First-principles data

Compound	Space group	System	Method	Remark	Total magnetic moment per atom [μB per atom]
VMoCo$_8$	P4/m	-	r²SCAN+rVV10	doubtful	1.18
Pt$_3$Ni$_3$Zn$_2$	Pmmm	-	PBEsol	-	0.21
Ta$_5$Mn$_4$Fe	P4/mmm	under 16 GPa	r²SCAN	-	0.06
Mn$_3$Zn$_{11}$	Immm	biaxially strained by -3% in the (001) plane	r²SCAN	-	0.74